First-principles data

| Formula | Symmetry | Case | experimental value | Method | Remark | Calculated band gap [eV] |
|---|---|---|---|---|---|---|
| wurtzite AlN | P63mc | +3.6% uniaxial strain along [11-20] | unstrained AlN (wurtzite, P63mc): band gap = 6.2 eV (298 K) | GW (G0W0 from PBE) | - | 5.19 |
| ordered Cs2Hg0.5Cd0.5Te | R-3m, rhombohedral | biaxially strained by +2% in the (0001) plane, cell otherwise fixed | - | HSE06@PBE | doubtful: the k-points may have missed a band edge, or a crossing of bands | 2.27 |
| CsCl-type TiAu | - | - | - | DFT (PBEsol) | - | 0.00 |
| WS2 (tungsten disulphide) | P6_3/mmc, hexagonal | - | band gap = 1.35 eV (layer-type) | GW (G0W0 from LDA) | - | 1.35 |
| WMoO4 | P-6m2 | +0.5% uniaxial strain along [1-100] | - | HSE06 hybrid DFT | - | 0.93 |
| HfSnSi2O8 | Imm2, orthorhombic | - | - | DFT-LDA | - | 2.90 |
| WHfSe5 | I4mm, tetragonal | - | - | AM05 | - | 0.00 |
| Pt2SnS6 | - | atomically thin sheet | - | HSE06@PBE | - | 2.83 |